Within PBEsol ΔSCF on r2SCAN+rVV10 geometries, a surface Ir atom (bonded to 9 Ir, and to N of the adsorbate; 1.1 Å below the adsorbate-free surface's top heavy atom) beside reacted SiMe3(NMe2) (split into C4H12NSi (on Ir and O) and CH3 (on O)) on Ir(111)-(2×2) with 0.25 ML of O in fcc sites (areal coverage of 0.98 per square nanometer) (remark: its lab check passed, but had no case like this; other products may be lower) is found to have an Ir 4f7/2 BE (vs. E_F, one-point calibration to experiment) of 60.42 eV and an Ir 4f7/2 chemical shift referenced to the substrate's own Ir 4f7/2 line of -0.39 eV.